Simulation summary

[WC] zincblende cadmium telluride, (001)-plane biaxial strain: -1.2%: hole mass (harmonic mean over directions) = 0.131 m_e; vs observed: unstrained CdTe (F-43m): hole mass = 0.72 m_e
[LDA] L11 silver antimony telluride (remark: doubtful): density of states within about 0.2 eV of the Fermi level = 0.273 states/eV per atom